tetragonal (P42/nmc) HfO2 co-doped with 6.25 at.% Ba and 6.25 at.% W (cation basis), stress-free, Hf28Ba2W2O64 SQS supercell, one configuration by r2SCAN+rVV10 (remark: the tetragonal cell is distorted, and is tetragonal only on average) → average QTAIM atomic charge of Ba 1.54 e, average QTAIM atomic charge of Hf 2.73 e, average QTAIM atomic charge of W 3.09 e, average QTAIM atomic charge of O -1.34 e
In_2 on NH-terminated TiN(111), NH filling every site of the next N layer, lowest in energy among the flat-lying isomers by r2SCAN+rVV10 (remark: an idealized termination) → shortest In-In bond length in the cluster 3.33 angstrom, shortest adsorbate–N(surface) distance 2.35 angstrom, total Bader charge of the cluster 1.28 e, net Hirshfeld spin moment of the cluster 0.0 Bohr magnetons, adhesion energy from a single-point free-cluster reference at the supported geometry (positive if bound) 2.45 eV
the aqueous cleavage of the Si-O bond of Si(OH)3-OAl(OH)2(H2O) (a cluster model of a silicate of Al) by acid hydrolysis with H3O⁺, 3 further explicit waters, etchant at 1 mol/L, associative path by PBE0-D3(BJ)/SMD//B3LYP-D4 (remark: this method missed its lab check; the change with temperature is unreliable; the metal has fewer neighbors than in many solids, so may react far more easily than its film; the metal may hold too few waters; forms with a further bridge, which can be much lower, were left out) → log₁₀(k_TST/s⁻¹) per bond (80 °C, [etchant] = 1 M) 2.0, log₁₀(k_TST/s⁻¹) per bond (160 °C, [etchant] = 1 M) 2.6
aluminum nitride, (V_N–Be_Al) defect complex, charge -1, spin 1/2, about Cs symmetry, nucleus: N with 4 Al at 1.88 to 1.91 Å, 1.91 Å from the atom with the most spin, mean of 2 alike by r2SCAN on HSE06 geometries (remark: in a test radical the isotropic part was over 25% off the all-electron value) → isotropic hyperfine parameter A_iso of ¹⁴N 15.6 MHz, nitrogen-14 anisotropic hyperfine parameter (A∥ − a)/2 1.21 MHz
amorphous InGaZnO4, one Ne atom, at one cell's bottleneck, in a ring of 2 Ga, 2 In, 1 Zn and 5 O atoms, centred 1.79 Å from the nearest atom of the undisturbed glass, closest contact Ne to O 2.31 Å by transition-state theory on r2SCAN+rVV10 (remark: not checked against measurements; a learned potential made the glass; bonds of the glass change; uncertain by an order of magnitude or more; a real film may be far more permeable) → log_10 of the 25 °C dilute-gas permeability through that cell, expressed in mol s⁻¹ m⁻¹ Pa⁻¹ -50.1, log_10 of the 200 °C dilute-gas permeability through that cell, expressed in mol s⁻¹ m⁻¹ Pa⁻¹ -36.8, log_10 of the 400 °C dilute-gas permeability through that cell, expressed in mol s⁻¹ m⁻¹ Pa⁻¹ -30.1
Al8SbAs7 (space group F-43m), Se on As's site, an ordered alloy, on the 24g site with 4 Al neighbours at a mean 2.47 Å by HSE06 + a hydrogenic model with r2SCAN's band mass (remark: this method missed its lab check) → (+/0) donor level above the valence band 1.63 eV, donor ionization energy (+/0) 0.03 eV
otherwise uncovered GaN(11-20), reaction N2H4(g) + Cl* → N2H3* + HCl(g) (exchange with a surface group; the molecule's H atom bonds to the surface group's Cl atom, and the rest of the molecule stays on the surface) at a surface Ga atom, a neighbouring N is H-terminated, 1.14 nm² supercell by rev-vdW-DF2//r2SCAN+rVV10 (remark: not checked against measurements) → binding energy of the reactant to the surface (negative if bound) -1.97 eV, energy of reaction ΔEr (reactants and products both separated) 0.27 eV
SiO2(101) (α-cristobalite, 4.9 single silanols/nm²), band of the Mo-N stretch of N bonded to C and Mo (mixed with the C-N stretch of N bonded to C and Mo; rock of CH3 bonded to C; one mode per cell) at the reacting site after the step O-H* + Mo(NtBu)2(NMe2)2 → O-Mo(NtBu)2(NMe2)* + HNMe2, 1.6 nm² surface cell by PBEsol (remark: the product may have lower forms) → average length of the bonds undergoing the stretching vibration 1.784 angstrom
c-boron nitride, B_i defect, spin-polarized, total moment 0 μB at charge state +1 and 1 μB at charge state 0, not the lowest-energy structure but a metastable one at charge state 0 by DD-r2SCAN → mass-weighted displacement ΔQ between charge states +1 and 0 0.89 amu^½ Å, largest single-atom relaxation between charge states +1 and 0 0.20 angstrom
amorphous In-Ga oxide (In:Ga = 1:5), Ga atom (bonded to 4 O; 3.16 Å from the defect) at interstitial H (charge -1; as a hydroxyl; nearest metals In at 2.5 Å, Ga at 2.6 Å, Ga at 2.6 Å, In at 3.0 Å and Ga at 3.2 Å) by HSE06 on r2SCAN geometries (remark: such values missed their lab check; a learned potential made the glass; metals trap two of the electrons, and in HSE06 such forms are almost never as stable as charge +1) → ⁷¹Ga QCC (C_Q) 25.5 MHz
the reaction SiH2Cl2* → SiH2Cl* + Cl* on Co/Si-terminated CoSi(100) precovered with 4.3 PF3 per nm², 1.17 nm² cell by r2SCAN+rVV10//rev-vdW-DF2 (remark: not checked against measurements; the slab's lower magnetic state isn't used) → energy change of the surface reaction, each species adsorbed on its own -0.30 eV
antipolar o-ZrO2 (Pbca) with 3.12% of cation sites occupied by Si and 3.12% by Ti, stress-free, Zr30SiTiO64 SQS supercell, one configuration by LDA (remark: not checked against measurements) → shortest pseudocubic lattice parameter 4.966 angstrom, intermediate pseudo-cubic cell parameter 5.019 angstrom, largest pseudocubic lattice parameter 5.183 angstrom